Formula; Symmetry; Case; Functional; Remark; Result
L12 TaCo3; Pm-3m, No. 221; -; r2SCAN+rVV10; -; "electronic DOS in a window of about ±0.2 eV centered on the Fermi energy 0.699 states/eV per atom; mean Fermi velocity ⟨vF⟩ 3.047 10⁵ m/s"
WSi; P-6m2, No. 187; -; r²SCAN; -; "electronic DOS in a window of about ±0.2 eV centered on the Fermi energy 0.305 states/eV per atom; mean Fermi velocity ⟨vF⟩ 5.016 10⁵ m/s; direction-averaged Drude plasma frequency 3.759 eV; bare in-plane plasma frequency ωp,ab 3.390 eV; Drude ħω_p (c-axis component) 4.404 eV; direction-averaged ρλ 18.87 10⁻¹⁶ Ω m²"
CoS; P4/nmm; on the lattice of FeS; LDA; -; "electronic DOS in a window of about ±0.2 eV centered on the Fermi energy 0.948 states/eV per atom; mean Fermi velocity ⟨vF⟩ 2.650 10⁵ m/s; spin polarization near the Fermi level 32.32 %; maximum site-projected spin moment 0.276 μB"
NiAs-type AlP; P63/mmc; +1% biaxial strain in the (0001) plane; PBEsol; doubtful; "electronic DOS in a window of about ±0.2 eV centered on the Fermi energy 0.151 states/eV per atom; strain energy 2.252 meV atom⁻¹"
NaMoO2; R-3m, No. 166; -; PBE; -; "electronic DOS in a window of about ±0.2 eV centered on the Fermi energy 0.263 states/eV per atom; mean Fermi velocity ⟨vF⟩ 6.321 10⁵ m/s"
Sn3Sb2; Pn-3m, No. 224; +1% (001) biaxial strain; WC; doubtful: the k-mesh, or the interpolation on it, may be too coarse; electronic DOS in a window of about ±0.2 eV centered on the Fermi energy 0.311 states/eV per atom
NbSe2; -; sheet, +0.5% biaxial strain in its plane; PBEsol; -; electronic DOS in a window of about ±0.2 eV centered on the Fermi energy 0.911 states/eV per atom
Co3Ni3Cd2C2; P4mm, No. 99; -; PBE; -; "electronic DOS in a window of about ±0.2 eV centered on the Fermi energy 0.778 states/eV per atom; spin polarization near the Fermi level 12.05 %; maximum site-projected spin moment 0.380 μB"